First-principles data

Calculations on non-crystalline tin zinc oxide (Zn/(Sn+Zn) = 0.42) with r²SCAN+rVV10 (remark: a learned potential made the glass) yield a density of 6.371 g/cc, a modulus of elasticity in tension of 120.788 GPa, a ⟨CN_cation⟩ of 5.240, an average bond length of 2.041 angstrom and a formation energy of -1.704 eV atom⁻¹.